Computed values

1. NbRhPt3 (001) (No. 63), film thickness 3.9 Å: r²SCAN γ_surf 2.38 J/m^2
2. Sr2CN2F2 (11-20) (No. 164), film thickness 10.0 Å: r²SCAN+SOC γ_surf 0.62 J/m^2
3. BaVF6 (11-20) (No. 166), film thickness 3.7 Å: HSE06 γ_surf 0.23 J/m^2
4. Sc2CS (11-20) (No. 194), film thickness 3.4 Å: r²SCAN γ_surf 1.36 J/m^2
5. ordered Ba0.5Ca0.5ZnSn (11-20) (No. 164), film thickness 9.3 Å: optPBE-vdW (remark: doubtful: it includes the strain energy of another functional's geometry) γ_surf 0.69 J/m^2
6. Sc2ZrZn (110) (No. 123), film thickness 4.5 Å: r²SCAN γ_surf 1.27 J/m^2
7. Ba3CrN3 (P63/m), (0001) surface, 10.8 Å film: r²SCAN γ_surf 0.58 J/m^2
8. Au2CuSn4 (001) (No. 12), film thickness 17.6 Å: PBEsol γ_surf 0.62 J/m^2